First-principles data

formula  system  method  remark  result
free-standing SnO2 in the rutile structure (P42/mnm, (101) slab, thickness = 6 cation layers)  1 × (O → 2 F) per face per cell, cell area 27 Å²  r²SCAN+rVV10  not checked against measurements  mean cation–anion bond length in cation layer 1 (numbered from the surface, average of the two faces) 2.021 Å; mean cation–anion bond length in cation layer 2 (numbered from the surface, average of the two faces) 2.062 Å; mean cation–anion bond length in cation layer 3 (numbered from the surface, average of the two faces) 2.061 Å
isolated slab with 8 metal-atom layers built from bulk Fm-3m ZrO2 in the (110) orientation  clean surface  r²SCAN+rVV10  not checked against measurements; the film left that phase as it relaxed, and what it became depends on the search  mean cation–anion bond length in cation layer 1 (numbered from the surface, average of the two faces) 2.110 Å; mean cation–anion bond length in cation layer 2 (numbered from the surface, average of the two faces) 2.144 Å; mean cation–anion bond length in cation layer 3 (numbered from the surface, average of the two faces) 2.124 Å; mean cation–anion bond length in cation layer 4 (numbered from the surface, average of the two faces) 2.155 Å